Calculated properties

crystal, symmetry, functional, D(E) averaged from about 0.4 eV below to about 0.4 eV above EF [states/eV per atom], GH [GPa], isotropic Young's modulus in the Voigt–Reuss–Hill (VRH) scheme [GPa], c11 [GPa], c12 [GPa], c13 [GPa]
C1 Ti1 V1, "I4₁md, No. 109", DFT (PBEsol), 0.722, 77.41, 203.1, 290.9, 105.9, 157.6